Crystal	Symmetry	Method	Result	observed
chromium indium arsenide Cr2InAs3	P1	r²SCAN+rVV10	D_calc 6.01 g/cm³; energy above the convex hull of competing phases 174 meV atom⁻¹; E_coh per atom 3.44 eV per atom; DOS at E_F 0.23 per eV per atom	-
Ga5Al15O26	R-3m	r2SCAN	D_calc 3.88 g/cm³; energy above the convex hull of competing phases 104 meV atom⁻¹; E_coh per atom 5.94 eV per atom	-
bismuth manganese rhodium selenide BiMnRhSe4	Imma	r²SCAN+rVV10	D_calc 6.71 g/cm³; energy above the convex hull of competing phases 145 meV atom⁻¹; E_coh per atom 3.70 eV per atom; DOS at E_F 0.07 per eV per atom	-
bismuth tin oxide Bi2SnO4	P2_1/c	r²SCAN+rVV10	D_calc 8.39 g/cm³; energy above the convex hull of competing phases 334 meV atom⁻¹; E_coh per atom 4.02 eV per atom; DOS at E_F 0.20 per eV per atom	-
zinc zirconium sulfide Zn3ZrS5	P3m1	r²SCAN+rVV10	D_calc 4.03 g/cm³; energy above the convex hull of competing phases 21 meV atom⁻¹; E_coh per atom 4.16 eV per atom; DOS at E_F 0.06 per eV per atom	-
vanadium iron boride V12Fe5B2	Amm2	r2SCAN	D_calc 6.65 g/cm³; energy above the convex hull of competing phases 17 meV atom⁻¹; E_coh per atom 5.09 eV per atom; DOS at E_F 0.53 per eV per atom	-
niobium boride Nb7B2	Cmmm	r2SCAN	D_calc 8.22 g/cm³; energy above the convex hull of competing phases 33 meV atom⁻¹; E_coh per atom 6.74 eV per atom; DOS at E_F 0.79 per eV per atom	-
Mn9Co16Si7	Fm-3m	r2SCAN	D_calc 7.74 g/cm³; energy above the convex hull of competing phases 8 meV atom⁻¹; E_coh per atom 4.74 eV per atom; DOS at E_F 0.30 per eV per atom	-
BaSn2O5	Immm	r2SCAN	D_calc 6.94 g/cm³; energy above the convex hull of competing phases 329 meV atom⁻¹; E_coh per atom 4.76 eV per atom	-
chromium ruthenium telluride CrRuTe3	P2/c	r²SCAN+rVV10	D_calc 7.77 g/cm³; energy above the convex hull of competing phases 142 meV atom⁻¹; E_coh per atom 3.87 eV per atom; DOS at E_F 0.19 per eV per atom	-
AlPO4	P-4n2	r²SCAN+rVV10	D_calc 2.12 g/cm³; energy above the convex hull of competing phases 31 meV atom⁻¹; E_coh per atom 5.97 eV per atom	AlPO4 (berlinite, P3121): density 2.64 g/cm³ (natural crystal)
VIr intermetallic	Pm-3m	r2SCAN	D_calc 14.34 g/cm³; energy above the convex hull of competing phases 241 meV atom⁻¹; E_coh per atom 6.26 eV per atom; DOS at E_F 0.94 per eV per atom	-
Co8Ge	I4/mmm	r2SCAN	D_calc 9.00 g/cm³; energy above the convex hull of competing phases 48 meV atom⁻¹; E_coh per atom 4.61 eV per atom; DOS at E_F 0.63 per eV per atom	-
InAlSe2S	Cc	r2SCAN	D_calc 4.14 g/cm³; energy above the convex hull of competing phases 36 meV atom⁻¹; E_coh per atom 3.70 eV per atom	-
Zn3Sb2As4	Fd-3m	r²SCAN+rVV10	D_calc 6.48 g/cm³; energy above the convex hull of competing phases 262 meV atom⁻¹; E_coh per atom 2.44 eV per atom; DOS at E_F 0.29 per eV per atom	-
scandium molybdenum oxide Sc2MoO6	Pbcn	r2SCAN	D_calc 4.47 g/cm³; energy above the convex hull of competing phases 19 meV atom⁻¹; E_coh per atom 6.50 eV per atom	-
FeCo2Os intermetallic	Cmcm	PBEsol	D_calc 13.74 g/cm³; energy above the convex hull of competing phases 49 meV atom⁻¹; DOS at E_F 1.14 per eV per atom	-
erbium lutetium carbide Er2LuC2	P3m1	r2SCAN	D_calc 9.07 g/cm³; energy above the convex hull of competing phases -6 meV atom⁻¹; DOS at E_F 0.24 per eV per atom	-
strontium calcium bismuth nitride SrCa2BiN3	C2/m	r2SCAN	D_calc 4.69 g/cm³; energy above the convex hull of competing phases 37 meV atom⁻¹; E_coh per atom 4.06 eV per atom; DOS at E_F 0.22 per eV per atom	-
indium tantalum fluoride InTaF8	P-1	r²SCAN+rVV10	D_calc 4.63 g/cm³; energy above the convex hull of competing phases 19 meV atom⁻¹; E_coh per atom 5.02 eV per atom	-
orthorhombic BeSiN2	Pna2_1	r2SCAN	D_calc 3.24 g/cm³; energy above the convex hull of competing phases -143 meV atom⁻¹; E_coh per atom 5.91 eV per atom	density 3.24 g/cm³ (298 K, X-ray)
Au2GaSi2	C2/m	r2SCAN	D_calc 9.04 g/cm³; energy above the convex hull of competing phases 19 meV atom⁻¹; E_coh per atom 3.88 eV per atom; DOS at E_F 0.17 per eV per atom	-
Hf4GaSb3	R3	r2SCAN	D_calc 11.12 g/cm³; energy above the convex hull of competing phases 91 meV atom⁻¹; E_coh per atom 5.02 eV per atom; DOS at E_F 0.52 per eV per atom	-
Ta5Ge	Pnna	r2SCAN	D_calc 15.53 g/cm³; energy above the convex hull of competing phases 50 meV atom⁻¹; E_coh per atom 7.45 eV per atom; DOS at E_F 0.84 per eV per atom	-